Simulation summary

| crystal | system | theory | remark | activation energy of the reverse reaction from the separately adsorbed products [eV] |
|---|---|---|---|---|
| bond-breaking step Si2H6* → SiH3SiH2* + H* on oxygen-precovered molybdenum (110), 8.0 O nm⁻² | slab cell with a surface area of 1.12 nm² | r²SCAN+rVV10//rev-vdW-DF2 | the same calculation in rev-vdW-DF2 missed its lab check on clean surfaces' barriers; the layer rearranges into a higher form than its reference, and a lower one may exist; an adsorbate has partly split | 0.36 |